Calculated properties

| formula | space group | case | functional | me* [m₀] |
|---|---|---|---|---|
| Ba2YInSe5 | Cmc21 | +4.5% biaxial strain in the (001) plane | DFT-PBEsol | 0.20 |